DFT results

## O interstitial near the amorphous HfO₂/amorphous In₂O₃ interface, 3.4 Å from interface 2 in a-HfO₂, coordinated by 3 Hf and 1 O in the 0 charge state and by 3 Hf in the -2 charge state
TASK results
remark: one site in one model; a metastable level in HSE06; the same calculation in HSE06 missed its lab check
transition level above valence band of amorphous In2O3 (0/-1): 1.81 eV